| Formula | Symmetry | Functional | r2SCAN gap with SOC [eV] | measured |
|---|---|---|---|---|
| C<sub>13</sub>H<sub>17</sub>BO<sub>3</sub> | P-1, No. 2 | r2SCAN with spin–orbit coupling | 2.96 | - |
| BaCa<sub>2</sub>F<sub>8</sub> | C2/m, No. 12 | r2SCAN with spin–orbit coupling | 1.34 | - |
| La<sub>2</sub>AgInSe<sub>5</sub> | Cmc2<sub>1</sub>, No. 36 | r2SCAN with spin–orbit coupling | 1.21 | - |
| RbTiSeS<sub>2</sub> | P-1, No. 2 | r2SCAN with spin–orbit coupling | 0.90 | - |
| K<sub>2</sub>CaThSe<sub>4</sub> | P2/m, No. 10 | r2SCAN with spin–orbit coupling | 2.32 | - |
| Sc<sub>2</sub>(HPO<sub>3</sub>)<sub>3</sub> | P6<sub>3</sub>/m, No. 176 | r2SCAN with spin–orbit coupling | 5.33 | - |
| MgInAlS<sub>4</sub> | I-4, No. 82 | r2SCAN with spin–orbit coupling | 2.99 | - |
| NaFeGaH<sub>6</sub> | P312, No. 149 | r2SCAN with spin–orbit coupling | 1.65 | - |
| magnesite (MgCO3) | R-3c | r2SCAN with spin–orbit coupling | 5.82 | - |
| Mg<sub>2</sub>GeSe<sub>4</sub> | I-42m, No. 121 | r2SCAN with spin–orbit coupling | 2.05 | Mg2GeSe4 (orthorhombic, Pnma): band gap = 2.02 eV (single crystal) |
| La<sub>3</sub>CoGa<sub>2</sub>O<sub>9</sub> | P-3m1, No. 164 | r2SCAN with spin–orbit coupling | 1.81 | - |
| Cs<sub>2</sub>PbCl<sub>6</sub> | Fm-3m, No. 225 | r2SCAN with spin–orbit coupling | 1.62 | - |